fluorinated monoclinic HfO2(-111), with 18.3 F per nm², one impact of a neutral 50 eV Ar atom, incident at 75° from the normal, on a line that passes 1.62 Å from F 0.6 Å above the top and 1.93 Å from F 1.8 Å above the top, slab at 0 K, depths below the host's highest atom, negative above it by r2SCAN molecular dynamics (remark: one trajectory, not a mean) => depth of the incident particle at 0.8 fs -3.94 Å, depth of the incident particle at 5 fs -3.77 Å, depth of the incident particle at 9.2 fs -3.60 Å, depth of the incident particle at 13.4 fs -3.44 Å, depth of the incident particle at 17.6 fs -3.27 Å, depth of the incident particle at 21.7 fs -3.10 Å